Simulation summary

silver diffusion along the Σ5 (310)[001] symmetric tilt grain boundary in fcc rhodium by RPBE (remark: the same calculation in r2SCAN missed its lab check; may depend on the cell's width) => Q along [001] (formation + migration) 1.90 eV, Q along [1-30] (formation + migration) 2.05 eV, activation energy difference relative to bulk diffusion, along the easiest direction -1.30 eV, segregation-corrected activation energy difference, Qgb + E_seg − Q_bulk (easiest direction) -2.01 eV